Simulation summary

rev-vdW-DF2 gives the reaction MoH2Cp2* → MoH2(cyclo[CCHCHCHCH])(Cp)* + H* on Mo(110) precovered with 10.3 CO per nm² (periodic surface cell of 1.75 square nanometres) (remark: this method missed its lab check on clean surfaces' barriers; the barrier may be far too high, as the path may not begin at the reactant's lowest pose; any barrier to entering the layer is left out) an E_TS relative to the gas-phase reactant of -1.02 eV. DD-PBE0 on HSE06 geometries gives a pair made of a substitutional F impurity at the C site and a substitutional vanadium impurity at the Si site in 4H-CSi (P6_3mc, no. 186) (4H polytype, charge +2, spin 1, on the hexagonal site of C and the quasi-cubic site of Si, about C1 symmetry, nucleus: Si with 4 C at 1.86 to 1.89 Å, 3.09 Å from the atom with the most spin) (remark: the isotropic part lacks core polarization) a Fermi-contact hyperfine coupling a for silicon-29 of -14.8 MHz and a ²⁹Si anisotropic hyperfine parameter b (with A∥ = a + 2b) of -1.07 MHz. TASK predicts that O vacancy near the amorphous La2O3/amorphous SiO2 interface (site with 2 La and 1 Si neighbors in amorphous SiO2, 0.1 Å away from interface 2) (remark: one site in one model; a nearby site is lower; a lower state of another sort isn't counted; includes a wider rearrangement of the stack; not converged with the cell's size; the same calculation in HSE06 missed its lab check) has a trap energy E_T − E_V for the +2/0 transition, with respect to the a-La2O3 valence band of 2.73 eV. optB88-vdW//rev-vdW-DF2 gives the reaction Si3H8* → SiH3SiH2* + SiH3* on Si-terminated IrSi(011) (axes b < a < c) precovered with 5.1 F per nm² (periodic surface cell of 1.57 square nanometres) (remark: the same calculation in rev-vdW-DF2 missed its lab check on clean surfaces' barriers; the surface itself rearranges; any barrier to entering the layer is left out; only an estimate, as no saddle converged; further bonds break past the saddle) an E_TS relative to the gas-phase reactant of -0.53 eV. optB88-vdW//rev-vdW-DF2 gives cyclo[CCCCHCHCH] adsorbed on Si/Ti-terminated Ti5Si3(0001) (remark: the same calculation in rev-vdW-DF2 missed its lab check; the program warned about an electronic state) a formation energy relative to CH4(g) and H2(g) of 5.45 eV. r²SCAN ΔSCF on r²SCAN+rVV10 geometries predicts that an O atom (bonded to H and C, and to Ti of the surface; donating an H bond to F) of intact adsorbed iPrOH on F-covered anatase TiO2(101) surface with 5.2 nm⁻² terminal and 5.2 nm⁻² bridging F (adsorbate coverage of 0.86 per nm²) (remark: not checked against measurements) has a core-level O 1s binding-energy shift relative to O bonded to H and C in gaseous iPrOH of 0.93 eV, an initial-state part of the O 1s shift (relative to O bonded to H and C in gaseous iPrOH) of 3.07 eV and a final-state (screening) part of the O 1s shift (relative to O bonded to H and C in gaseous iPrOH) of -2.14 eV. HSE06-D3(BJ)//r²SCAN+rVV10 with a CCSD(T) cluster correction predicts that the etch step (*O)3Si(NH2) + HF(g) + H2O(g) → (*O)2SiF(NH2) + *OH + H2O(g) (HF breaking the Si-O back bond, with H2O as the proton's relay) on low-cristobalite SiO2(101) carrying 4.9 single silanol (≡Si–OH) sites per nm² (lateral cell size: 1.63 nm²) (remark: r2SCAN+rVV10 missed its lab check on barriers; a better way to the gas may need less; a proton is already shared or passed in the adsorbed state; other bonds change too) has an overall E_a (max. rise from any state to a later one, incl. desorption) of 1.74 eV. r2SCAN gives a Ga atom (bonded to 4 O; 2.96 Å from the defect) at an O vacancy with one H 3.6 Å away (charge -1; as H on metal; the missing O was bonded to 1 Ga and 3 Zn; the metals nearest to the vacant site are Zn at 1.2 Å, Ga at 1.6 Å, Zn at 2.4 Å, Ga at 3.0 Å and Ga at 3.5 Å) in amorphous In-Ga-Zn oxide (In:Ga:Zn = 1:3:2) (remark: such values missed their lab check; a learned potential made the glass; metals trap two of the electrons, and in HSE06 such forms are almost never as stable as charge +1) a gallium-71 quadrupolar coupling C_Q of 22.2 MHz and a quadrupole asymmetry parameter η of 0.81.